Calculated properties

At the SOGGA level, Pt$_5$Cu$_2$Al$_7$ intermetallic (Cmmm, No. 65) (-2.4% equibiaxial strain in (001)) (remark: doubtful) shows an energy relative to the unstrained cell of 9.259 meV/atom.

At the r2SCAN level, L10 CoPt (P4/mmm) (-2.25% biaxial strain in the (001) plane, other dimensions held) (remark: doubtful) shows an energy relative to the unstrained cell of 25.52 meV/atom.